## ZrS3 in Cmcm, As_S defect, Wyckoff position 8g (0.2, 0.91, 0.25)
r²SCAN+rVV10 with HSE06 band edges results
ZPL energy for hole capture by the -1 charge state: 1.21 eV
relaxation energy E_rel (hole capture, initial charge -1): 0.21 eV
mean phonon energy Eph for capture of a hole by the -1 charge state: 30 meV
lower limit of the Huang-Rhys parameter for hole capture at q = -1: 7.0
classical energy barrier for hole capture by multiphonon emission at charge -1: 1.17 eV
peak emission energy Eem for hole capture at charge -1 (if radiative): 1.00 eV